Calculated properties

PET-OMAD-S (machine-learned potential) gives monoclinic TiSiC$_{2}$ in Cm a bulk modulus B of 184 GPa.
GFN1-xTB (tight binding) predicts that Nb8V in I4/mmm has a bulk modulus B of 109 GPa.
HSE06+D3(BJ) gives monoclinic MgThIBr$_{5}$ in Cm a bulk modulus B of 13 GPa.
PBEsol predicts that cubic Cs$_{2}$ZnGeCl$_{6}$ in Fm$\bar{3}$m has a bulk modulus B of 36 GPa.
PBEsol predicts that rhombohedral Sc$_{3}$InO$_{6}$ in R$\bar{3}$ has a bulk modulus B of 173 GPa.
PBEsol predicts that orthorhombic Al$_{3}$P$_{2}$As in Imm2 has a bulk modulus B of 82 GPa.
LDA gives Hg3ZnSeS2Te in Cm a bulk modulus B of 60 GPa.
rVV10 gives triclinic CuC$_{2}$NH$_{2}$I in P$\bar{1}$ a bulk modulus B of 19 GPa.
PBEsol gives tetragonal ordered ZnS$_{0.4}$Se$_{0.2}$Te$_{0.4}$ in I$\bar{4}$m2 a bulk modulus B of 63 GPa.
PBEsol gives orthorhombic ReOs in Pmma a bulk modulus B of 426 GPa.
MACE-MPA-0 (machine-learned potential) gives Ca2P2O7 in C2/m a bulk modulus B of 88 GPa.
SevenNet-0 (machine-learned potential) predicts that cubic SrCaZnGa in F$\bar{4}$3m has a bulk modulus B of 32 GPa.
PBEsol gives tetragonal Hf$_{4}$W in I4/m a bulk modulus B of 119 GPa.
HSE06 gives cubic CdPd$_{2}$Cu in Fm$\bar{3}$m a bulk modulus B of 129 GPa.
PBEsol predicts that orthorhombic CaZn$_{2}$O$_{3}$ in Immm has a bulk modulus B of 136 GPa.
PBEsol predicts that cubic Au$_{3}$In in Pm$\bar{3}$m has a bulk modulus B of 142 GPa.
PET-OMat-S (machine-learned potential) gives monoclinic In$_{4}$Al$_{2}$NSb$_{3}$As$_{2}$ in Pm a bulk modulus B of 49 GPa.
PBEsol predicts that tetragonal BaMgBiF in P4/nmm has a bulk modulus B of 39 GPa.
rigid-ion Morse (force field) predicts that orthorhombic zinc zirconate in Pnma has a bulk modulus B of 117 GPa.
HSE06 predicts that tetragonal CuTa$_{2}$Sb$_{3}$ in P$\bar{4}$m2 has a bulk modulus B of 139 GPa.
PET-OMAD-S (machine-learned potential) predicts that tetragonal Al$_{2}$Ir in P4/mmm has a bulk modulus B of 150 GPa.
HSE06 predicts that cubic InCu$_{4}$Sn in F$\bar{4}$3m has a bulk modulus B of 96 GPa.
PET-MAD-S 1.6 (machine-learned potential) gives rhombohedral Mg$_{3}$VRh$_{4}$ in R$\bar{3}$m a bulk modulus B of 141 GPa.
PBEsol predicts that tetragonal Ta$_{6}$WPt in I4/mmm has a bulk modulus B of 238 GPa.
MACE-MPA-0 (machine-learned potential) gives tetragonal Rh$_{2}$PdAl in P4/mmm a bulk modulus B of 188 GPa.
PBEsol gives orthorhombic Ag$_{8}$InSn$_{3}$ in Imm2 a bulk modulus B of 91 GPa.
PET-MAD-S 1.6 (machine-learned potential) predicts that rhombohedral Fr$_{2}$BaPbF$_{6}$ in R3 has a bulk modulus B of 36 GPa.
PET-OMAD-S (machine-learned potential) predicts that monoclinic Cu$_{2}$AgZn in Pm has a bulk modulus B of 127 GPa.
PET-OMat-S (machine-learned potential) gives SrPbCl4 in R-3m (1 + 1 superlattice) a bulk modulus B of 35 GPa.
r2SCAN+rVV10 predicts that trigonal ordered ZrS$_{0.4}$Se$_{1.2}$Te$_{0.4}$ in P3m1 has a bulk modulus B of 33 GPa.
PBEsol predicts that Pd2InAl in P4/mmm has a bulk modulus B of 148 GPa.
PET-MAD-S 1.6 (machine-learned potential) gives LiZn2AlO4 in I-42m a bulk modulus B of 123 GPa.